DFT results

CdSn3O4, atomically thin sheet by r2SCAN meta-GGA (remark: doubtful) -> electron affinity 2.57 eV
Bi2S3, atomically thin sheet, fixed Bi2Se3 cell by HSE06 hybrid DFT -> electron affinity 5.58 eV
WMo2S4TeSe, atomically thin sheet, -1.5% equibiaxial in-plane strain by LAK (remark: doubtful) -> electron affinity 3.41 eV
As2Se3, sheet, -2.4% uniaxial strain along a shortest lattice vector by HSE06+D3(BJ) -> electron affinity 3.80 eV
ordered MoSe0.5S1.5, atomically thin sheet by PW91 -> electron affinity 4.03 eV
HfSSe, atomically thin sheet by MS2 -> electron affinity 5.04 eV
CrOBr, atomically thin sheet, -1.5% equibiaxial in-plane strain by PBE+U -> electron affinity 4.99 eV
Ge2NCl, atomically thin sheet, +2% equibiaxial in-plane strain by HSE06@PBE -> electron affinity 3.73 eV